According to r²SCAN, a (001) film of MgIn8 (about 10 Å thick, with Cd for the outermost In) has a work function of 4.22 eV.

According to mBEEF, a (010) slab of Ca2LaIr (Pnma) (14.4 Å slab) has a work function of 2.69 eV.

According to HSE, a (11-20) slab of TiPo (P63/mmc) (9.3 Å slab) has a work function of 3.67 eV.

Experimentally, Pd (Fm-3m) has a work function of 4.99 eV (Richardson value, thermionic emission). At the GGA-PBEsol level, a (311) slab of Pd (palladium) (8.2 Å slab) shows a work function of 5.12 eV.

At the GGA-PBEsol level, a (110) slab of CeCu2In (Fm-3m) (4.7 Å slab) shows a work function of 2.97 eV.

According to optB88-vdW, a (001) slab of SrZn (Pnma) (6.2 Å slab) has a work function of 2.76 eV.

According to r²SCAN, a sheet of GaAl3N3Sb (remark: doubtful) has a work function of 4.63 eV.

At the r²SCAN level, a (110) slab of HfPtCuIn (F-43m) (6.8 Å slab) shows a work function of 4.36 eV.

At the GGA-PBEsol level, a (110) slab of ZrNiBi (F-43m) (8.8 Å slab) shows a work function of 4.12 eV.

At the HSE level, a (001) slab of Sr2Ag (C2/m) (7.5 Å slab) shows a work function of 2.57 eV.

According to r²SCAN, the (010) surface of Hf3Rh2CuGaAl2 (Amm2) (6.2 Å film) has a work function of 4.21 eV.

At the HSE level, the (101) surface of Zr2TiGa2 (P4/mbm) (5.0 Å film) (remark: doubtful) shows a work function of 3.89 eV.

At the GGA-PBEsol level, a (100) slab of MgSnP (P4/nmm) (13.1 Å slab) shows a work function of 4.05 eV.

At the r2SCAN+SOC level, a (110) slab of Ir4CuAl5 (P4/mmm) (6.3 Å slab) shows a work function of 5.01 eV.

At the r2SCAN+SOC level, a (100) slab of Nb3Al2 (P4/mbm) (7.0 Å slab) shows a work function of 4.18 eV.

According to HSE, a (010) slab of Sc2Co2Si (C2/c) (10.0 Å slab) has a work function of 3.76 eV.